DFT results

We ran PBEsol on the band of the antisymmetric W-O stretch of O bonded to three W (the higher in wavenumber of 2 such; 8 modes per cell) on W(110), with half a layer of O in threefold hollows (2×1) (1.1 nm² cell) (remark: not checked against measurements) and found that its infrared intensity (per cell, field normal to the surface) is 0.9 km/mol.

We ran rev-vdW-DF2//r2SCAN+rVV10 on the etch step *TiCl + *O + HF(g) + HF(g) → *TiCl-F + *O-H + HF(g) (HF splitting its H-F bond over TiCl and O, with a second HF as the proton's relay) on chlorinated (110) face of rutile-phase TiO₂ carrying 2.6 terminally bound and 2.6 bridge-bonded chlorine atoms per nm² (cell area 1.15 nm²) (remark: not checked against measurements; includes the strain of a crowded layer; other bonds change too; sensitive to the slab's thickness; the product isn't quite the equation's) and found that its reaction energy (from the separated reactants to the separated products) is -1.04 eV, its reaction energy (from the separated reactants to the adsorbed products, before desorption) is -1.63 eV and its desorption energy of the gaseous product is 0.59 eV.

When the carbon-depositing step CC(O)CHC(C)O* → CC(O)CHCO* + C* on the (111) face of molybdenum is calculated with harmonic transition-state theory on RPBE//rev-vdW-DF2, the log10 of the forward rate constant in s⁻¹ (200 °C) is 5.4, the log10 of the forward rate constant in s⁻¹ (300 °C) is 6.8, the log10 of the forward rate constant in s⁻¹ (400 °C) is 7.8 and the log10 of the backward rate constant in s⁻¹ (300 °C, per site at unit coverages) is 3.1.

We ran PBEsol ΔSCF on r2SCAN+rVV10 geometries on an S atom (bonded to H and C, and to Ir of the surface) of intact adsorbed MeSH on pristine Ir(111) (coverage = 0.98/nm2) (remark: not checked against measurements) and found that its core-level S 2p3/2 binding-energy shift (relative to S bonded to H and C in gaseous MeSH, after adding the adsorbate-free surface's work function) is -0.19 eV.

When a Hf atom (bonded to 6 O at 2.02 to 2.22 Å; 2.4 Å from the defect's centre; 1.5 Å into the monoclinic HfO2 from the interface) at an O vacancy (charge -1; spin moment 1 μB; 0.2 Å into the monoclinic HfO2 from the interface) in a stack of amorphous SiO₂ with a monoclinic HfO₂(001) overlayer is calculated with HSE06 ΔSCF (remark: atoms' shifts narrowly missed their lab check; one small model of the interface; the mean of any spin-split line; the frozen core made Hf's shifts 21% too large in test molecules), the core-level Hf 4f binding-energy shift (relative to the mean line inside the monoclinic HfO2 without the defect) is -1.24 eV.

When a Si atom (bonded to 3 O at 1.65 to 1.75 Å and 1 Hf at 2.68 Å; 1.4 Å from the defect's centre; 0.3 Å into the amorphous SiO2 from the interface) at an O vacancy (charge -2; 0.3 Å into the orthorhombic Hf0.5Zr0.5O2 from the interface) in a stack of o-phase Hf₀.₅Zr₀.₅O₂(100) on an amorphous SiO₂ layer is calculated with HSE06 (remark: one small model of the interface; the alloy is an ordered stand-in), the intrinsic-atomic-orbital (IAO) charge of Si (ground state) is 0.91 e.

When an O atom (bonded to 2 In, 1 Ga and 1 Zn; 3.96 Å from the defect) at interstitial H (charge +1; as a hydroxyl; nearest metals Ga at 2.4 Å, In at 2.5 Å, In at 2.7 Å, In at 2.9 Å and In at 3.0 Å) in amorphous-phase InGaZnO₄ is calculated with r2SCAN (remark: such values missed their lab check; a learned potential made the glass), the quadrupole coupling C_Q of ¹⁷O is 1.82 MHz and the field-gradient asymmetry η is 0.69.

We ran r2SCAN+rVV10 on a surface Si atom (bonded to 3 N, and to C of the adsorbate; 0.5 Å above the adsorbate-free surface's top heavy atom) beside reacted AlMe2Cl (split into CH3Al (on N), CH3 (on Si) and Cl (on Si)) on β-Si₃N₄ (101̄0) surface without adsorbates (coverage = 0.76/nm2) (remark: other products may be lower) and found that its shortest bond length Si-N is 1.72 Å, its longest bond length Si-N is 1.79 Å and its bond length Si-C (to the adsorbate) is 1.84 Å.